{"compound": "monoclinic C13H13N3O4", "space_group": "Pc", "method": "r²SCAN+rVV10", "electron effective mass m* [m_0]": 14.00}
{"compound": "roterbärite (BiCuPdSe3)", "method": "DFT (r2SCAN)", "electron effective mass m* [m_0]": 0.41}
{"compound": "RbAg2ThCl8", "space_group": "P-1", "method": "r²SCAN+rVV10", "electron effective mass m* [m_0]": 2.30}
{"compound": "C4H7N3O3", "space_group": "P21/c", "method": "r²SCAN+rVV10", "electron effective mass m* [m_0]": 8.30}